SrAgP (P6₃/mmc) by r2SCAN (remark: without LO-TO splitting) -> top optical phonon 241 cm⁻¹
Rh₃Ga (P6₃/mmc) by HSE06 -> calculated band gap 0.00 eV